At the r²SCAN+rVV10 level, monoclinic La2(C4O4)(SO4)2·4H2O (P21/c) shows an electric field gradient V_zz at La of 8.28 ×10²¹ V/m², a η of the EFG at La of 0.22, a modulus of the lanthanum nuclear quadrupole coupling e²Qq/h of 41.2 MHz, a position of the highest-frequency peak in the lanthanum NQR spectrum of 8.79 MHz, an electric field gradient V_zz at S of 1.46 ×10²¹ V/m² and a η of the EFG at S of 0.23.
According to r2SCAN meta-GGA, monoclinic LiCuRhF6 (C2/c) has an effective mass of holes in the b direction of 6.0 m₀, a hole effective mass at 10 degrees from the crystallographic a direction of 12 m₀ and a m_h at 10° to the (001) plane normal of 17 m₀.
At the HSE06 hybrid DFT level, CsErTa6Cl18 (P-31c) (remark: 4f levels left out) shows a calculated minimum direct band gap of 1.80 eV, a calculated band gap in the presence of spin-orbit coupling of 1.68 eV and a calculated direct band gap with SOC of 1.68 eV.
According to r2SCAN meta-GGA, tetragonal Y5Pd2Sb (I4/mcm) has a spectral reflectance R(λ) at 450 nm of 31 %, a spectral reflectance R(λ) at 550 nm of 47 %, a spectral reflectance R(λ) at 633 nm of 54 % and a spectral reflectance R(λ) at 650 nm of 55 %.
According to r2SCAN meta-GGA, Heusler Au2MnIn has a volume per atom of 18.0 A^3/atom.
At the r2SCAN meta-GGA level, tetragonal Ti3MnPd12 (P4/mmm) shows a magnetisation μ_0M of 0.22 T and a degree of spin polarisation at the Fermi energy of 2 %.
According to r2SCAN meta-GGA, monoclinic PbPaVO5 (C2/c) has a μ_Pa of 0.10 μ_B and a μ_V of 1.36 μ_B.
According to r2SCAN meta-GGA, hexagonal Ti6CP2 (P-62m) has a CIELAB lightness L* of 81, an a* of 0.00, a CIELAB b* of 16 and a C* value in CIELAB color space of 16.